Calculated properties

1. LiSn3Sb(PO4)6 (space group R3): r2SCAN meta-GGA shortest P–O distance 1.52 Å, shortest Sb–O distance 1.95 Å, shortest Sn–O distance 2.01 Å, shortest Li–O distance 2.15 Å
2. C9H6N3O7Tb (space group P-1, No. 2): r2SCAN+rVV10 bulk-to-shear modulus ratio 2.11, speed of sound (longitudinal) 4.36 km s⁻¹, transverse sound velocity 2.35 km s⁻¹, mean sound velocity v_m 2.62 km s⁻¹, characteristic Debye temperature Θ 361 K, minimum lattice thermal conductivity 1.1 W/(m K)
3. GeNb(PO4)3 (space group R3c, No. 161): r2SCAN meta-GGA m_h* (ab plane) 2.8 mₑ, c-axis hole effective mass 5.7 mₑ
4. Li2MoO3 (space group C2/m): r2SCAN+U formation energy per atom -2.16 eV/atom